DFT results

Crystal  Method  Remark  Result
a-(In₂O₃)₀.₃₁₉(SnO₂)₀.₃₃₃(ZnO)₀.₂₇₈(Ga₂O₃)₀.₀₆₉  r2SCAN+rVV10  a learned potential made the glass  harmonic specific heat at 500 K 0.453 J/g·K; harmonic specific heat at 600 K 0.466 J/g·K
a-Si₀.₇₆B₀.₂₄O₀.₅₄₅N₀.₈₉  r2SCAN+rVV10  a learned potential made the glass  harmonic specific heat at 100 K 0.195 J/g·K; harmonic specific heat at 150 K 0.349 J/g·K; harmonic specific heat at 200 K 0.491 J/g·K; harmonic specific heat at 250 K 0.617 J/g·K; harmonic specific heat at 300 K 0.726 J/g·K; harmonic specific heat at 400 K 0.894 J/g·K
amorphous Ge40As22Se38  r2SCAN+rVV10  a learned potential made the glass  harmonic specific heat at 100 K 0.223 J/g·K; harmonic specific heat at 150 K 0.271 J/g·K; harmonic specific heat at 200 K 0.294 J/g·K; harmonic specific heat at 250 K 0.306 J/g·K; harmonic specific heat at 300 K 0.313 J/g·K; harmonic specific heat at 400 K 0.320 J/g·K
a-(ZnO)₀.₅₈(SnO₂)₀.₂₄(MgO)₀.₁₈  r2SCAN+rVV10  a learned potential made the glass  harmonic specific heat at 500 K 0.558 J/g·K; harmonic specific heat at 600 K 0.575 J/g·K
a-Si₀.₈₄Ca₀.₁₆O₁.₃₈₄N₀.₃₀₄  r2SCAN+rVV10  a learned potential made the glass  harmonic specific heat at 500 K 0.944 J/g·K; harmonic specific heat at 600 K 1.00 J/g·K
a-(Al₂O₃)₀.₂₇₆(SiO₂)₀.₅₀₇(La₂O₃)₀.₂₁₆  r2SCAN+rVV10  a learned potential made the glass  harmonic specific heat at 100 K 0.204 J/g·K; harmonic specific heat at 150 K 0.310 J/g·K; harmonic specific heat at 200 K 0.396 J/g·K; harmonic specific heat at 250 K 0.465 J/g·K; harmonic specific heat at 300 K 0.519 J/g·K; harmonic specific heat at 400 K 0.597 J/g·K
amorphous Fe65B25Si10  r2SCAN  a learned potential made the glass  harmonic specific heat at 500 K 0.554 J/g·K; harmonic specific heat at 600 K 0.566 J/g·K
a-Ge₂₆Se₆₁S₁₃ (at.%)  r2SCAN+rVV10  a learned potential made the glass  harmonic specific heat at 100 K 0.224 J/g·K; harmonic specific heat at 150 K 0.274 J/g·K; harmonic specific heat at 200 K 0.301 J/g·K; harmonic specific heat at 250 K 0.317 J/g·K; harmonic specific heat at 300 K 0.326 J/g·K; harmonic specific heat at 400 K 0.336 J/g·K
amorphous Al2O3/B2O3/P2O5-doped SiO2 (12.3 mol% Al2O3, 7.4 mol% B2O3 and 3.7 mol% P2O5)  r2SCAN+rVV10  a learned potential made the glass  harmonic specific heat at 100 K 0.270 J/g·K; harmonic specific heat at 150 K 0.423 J/g·K; harmonic specific heat at 200 K 0.553 J/g·K; harmonic specific heat at 250 K 0.663 J/g·K; harmonic specific heat at 300 K 0.756 J/g·K; harmonic specific heat at 400 K 0.898 J/g·K
a-Ge₄₉Sb₁₂Se₃₉ (at.%)  r2SCAN+rVV10  a learned potential made the glass  harmonic specific heat at 500 K 0.302 J/g·K; harmonic specific heat at 600 K 0.304 J/g·K
Fe₆₅Co₂₄B₁₁ amorphous alloy (at.%)  r2SCAN  a learned potential made the glass  harmonic specific heat at 100 K 0.234 J/g·K; harmonic specific heat at 150 K 0.327 J/g·K; harmonic specific heat at 200 K 0.380 J/g·K; harmonic specific heat at 250 K 0.411 J/g·K; harmonic specific heat at 300 K 0.430 J/g·K; harmonic specific heat at 400 K 0.452 J/g·K
amorphous Si69Mg31 oxynitride with 64% N  r2SCAN+rVV10  a learned potential made the glass  harmonic specific heat at 100 K 0.216 J/g·K; harmonic specific heat at 150 K 0.382 J/g·K; harmonic specific heat at 200 K 0.527 J/g·K; harmonic specific heat at 250 K 0.650 J/g·K; harmonic specific heat at 300 K 0.751 J/g·K; harmonic specific heat at 400 K 0.898 J/g·K
a-(Al₂O₃)₀.₇₃₉(HfO₂)₀.₂₆₁  r2SCAN+rVV10  a learned potential made the glass  harmonic specific heat at 500 K 0.721 J/g·K; harmonic specific heat at 600 K 0.758 J/g·K
Ni₆₀Nb₃₁Mo₉ amorphous alloy (at.%)  r2SCAN  a learned potential made the glass  harmonic specific heat at 500 K 0.335 J/g·K; harmonic specific heat at 600 K 0.337 J/g·K
a-Ge₃₁As₁₂Te₄₇Se₁₀ (at.%)  r2SCAN+rVV10  a learned potential made the glass  harmonic specific heat at 500 K 0.247 J/g·K; harmonic specific heat at 600 K 0.249 J/g·K
amorphous As35Te60Se5  r2SCAN+rVV10  a learned potential made the glass  harmonic specific heat at 500 K 0.231 J/g·K; harmonic specific heat at 600 K 0.232 J/g·K
a-Hf₀.₇₇Si₀.₂₃O₁.₃₃₃N₀.₄₄₄  r2SCAN+rVV10  a learned potential made the glass  harmonic specific heat at 100 K 0.120 J/g·K; harmonic specific heat at 150 K 0.178 J/g·K; harmonic specific heat at 200 K 0.224 J/g·K; harmonic specific heat at 250 K 0.261 J/g·K; harmonic specific heat at 300 K 0.289 J/g·K; harmonic specific heat at 400 K 0.327 J/g·K
amorphous Si53C30H10N7 at 2.502 g/cm³  r2SCAN+rVV10  a learned potential made the glass  harmonic specific heat at 500 K 1.01 J/g·K; harmonic specific heat at 600 K 1.08 J/g·K
Co₇₃Ga₁₂B₁₅ amorphous alloy (at.%)  r2SCAN  a learned potential made the glass  harmonic specific heat at 100 K 0.230 J/g·K; harmonic specific heat at 150 K 0.316 J/g·K; harmonic specific heat at 200 K 0.365 J/g·K; harmonic specific heat at 250 K 0.395 J/g·K; harmonic specific heat at 300 K 0.414 J/g·K; harmonic specific heat at 400 K 0.436 J/g·K
amorphous Fe70B24W6  r2SCAN  a learned potential made the glass  harmonic specific heat at 100 K 0.198 J/g·K; harmonic specific heat at 150 K 0.287 J/g·K; harmonic specific heat at 200 K 0.342 J/g·K; harmonic specific heat at 250 K 0.377 J/g·K; harmonic specific heat at 300 K 0.401 J/g·K; harmonic specific heat at 400 K 0.429 J/g·K
amorphous Co56Hf18P14Fe12  r2SCAN  a learned potential made the glass  harmonic specific heat at 100 K 0.184 J/g·K; harmonic specific heat at 150 K 0.242 J/g·K; harmonic specific heat at 200 K 0.272 J/g·K; harmonic specific heat at 250 K 0.290 J/g·K; harmonic specific heat at 300 K 0.300 J/g·K; harmonic specific heat at 400 K 0.311 J/g·K
a-(Nb₂O₅)₀.₇₂₉(Ga₂O₃)₀.₁₄(TiO₂)₀.₁₃₁  r2SCAN+rVV10  a learned potential made the glass; the cells have voids  harmonic specific heat at 100 K 0.204 J/g·K; harmonic specific heat at 150 K 0.308 J/g·K; harmonic specific heat at 200 K 0.388 J/g·K; harmonic specific heat at 250 K 0.448 J/g·K; harmonic specific heat at 300 K 0.494 J/g·K; harmonic specific heat at 400 K 0.553 J/g·K
a-Si₅₄H₄₆ (mass density 1.951 g cm⁻³)  r2SCAN+rVV10  a learned potential made the glass  harmonic specific heat at 100 K 0.340 J/g·K; harmonic specific heat at 150 K 0.525 J/g·K; harmonic specific heat at 200 K 0.692 J/g·K; harmonic specific heat at 250 K 0.828 J/g·K; harmonic specific heat at 300 K 0.934 J/g·K; harmonic specific heat at 400 K 1.08 J/g·K
a-In₁₁Ge₃₃Te₅₆ (at.%)  r2SCAN+rVV10  a learned potential made the glass  harmonic specific heat at 100 K 0.185 J/g·K; harmonic specific heat at 150 K 0.207 J/g·K; harmonic specific heat at 200 K 0.217 J/g·K; harmonic specific heat at 250 K 0.222 J/g·K; harmonic specific heat at 300 K 0.224 J/g·K; harmonic specific heat at 400 K 0.227 J/g·K
a-Si₀.₈₉Al₀.₁₁O₀.₂₀₅N₁.₁₆  r2SCAN+rVV10  a learned potential made the glass  harmonic specific heat at 100 K 0.168 J/g·K; harmonic specific heat at 150 K 0.320 J/g·K; harmonic specific heat at 200 K 0.463 J/g·K; harmonic specific heat at 250 K 0.589 J/g·K; harmonic specific heat at 300 K 0.695 J/g·K; harmonic specific heat at 400 K 0.855 J/g·K
a-(Ga₂O₃)₀.₄₂₉(SnO₂)₀.₅₇₁  r2SCAN+rVV10  a learned potential made the glass  harmonic specific heat at 500 K 0.512 J/g·K; harmonic specific heat at 600 K 0.530 J/g·K
amorphous Sb25Se54Te21  r2SCAN+rVV10  a learned potential made the glass  harmonic specific heat at 100 K 0.197 J/g·K; harmonic specific heat at 150 K 0.222 J/g·K; harmonic specific heat at 200 K 0.233 J/g·K; harmonic specific heat at 250 K 0.239 J/g·K; harmonic specific heat at 300 K 0.242 J/g·K; harmonic specific heat at 400 K 0.245 J/g·K
a-(ZnO)₀.₇₄(MgO)₀.₁₅(GeO₂)₀.₁₁  r2SCAN+rVV10  a learned potential made the glass  harmonic specific heat at 500 K 0.612 J/g·K; harmonic specific heat at 600 K 0.630 J/g·K
Mo₇₀Ge₃₀ amorphous alloy  r2SCAN  a learned potential made the glass; some cells are partly ordered  harmonic specific heat at 500 K 0.274 J/g·K; harmonic specific heat at 600 K 0.276 J/g·K
a-TiO₂–ZrO₂ (88 mol% TiO₂, 12 mol% ZrO₂)  r2SCAN+rVV10  a learned potential made the glass  harmonic specific heat at 500 K 0.773 J/g·K; harmonic specific heat at 600 K 0.802 J/g·K
a-C₉₅Si₅ (mass density 3.450 g cm⁻³)  r2SCAN+rVV10  a learned potential made the glass; the glass is under strong stress  harmonic specific heat at 500 K 1.14 J/g·K; harmonic specific heat at 600 K 1.31 J/g·K
a-(SiO₂)₀.₆₂₄(B₂O₃)₀.₁₅₆(ZnO)₀.₁₆₂(CaO)₀.₀₅₈  r2SCAN+rVV10  a learned potential made the glass  harmonic specific heat at 100 K 0.286 J/g·K; harmonic specific heat at 150 K 0.421 J/g·K; harmonic specific heat at 200 K 0.536 J/g·K; harmonic specific heat at 250 K 0.632 J/g·K; harmonic specific heat at 300 K 0.713 J/g·K; harmonic specific heat at 400 K 0.839 J/g·K